Compound; Space group; Functional; Debye temperature derived from elastic moduli [K]
tetragonal AlCoRhTi; P4mm, tetragonal; PBEsol; 446.4
Pt8Si3Ge; P4/mmm; PET-OMAD-S (machine-learned potential); 251.5
orthorhombic Al2InN3; Cmc21, orthorhombic; r2SCAN; 639.9
monoclinic In2PSb; Cm, monoclinic; PET-MAD-S 1.6 (machine-learned potential); 232.3
monoclinic AlAs3Ga5P3; Pm, monoclinic; GFN1-xTB (tight binding); 328.3
Cr8CN3; C222; MACE-MPA-0 (machine-learned potential); 561.9
Co3Ag; Pm-3m; EAM (force field); 343.3
monoclinic AlLaO8Ta2; Cm, monoclinic; MACE-MPA-0 (machine-learned potential); 275.1
rhombohedral AlIn2O6Sc; R3, rhombohedral; MACE-MPA-0+D3(BJ) (machine-learned potential); 561.0
TaNbW2O8; Cmm2; PBEsol; 531.3
orthorhombic Ge3Si2Sn; Imm2, orthorhombic; SevenNet-0 (machine-learned potential); 236.5
TaNbSi; P3m1; PBE; 257.8
W2Cr2PN3; P3m1; PET-OMat-S (machine-learned potential); 579.4
LaNbGe3; P63/mmc; PBEsol; 364.9
Y2VPO8; I-4m2; SevenNet-l3i5 (machine-learned potential); 487.6
tetragonal B4C4CaPb; I422, tetragonal; SevenNet-0 (machine-learned potential); 417.7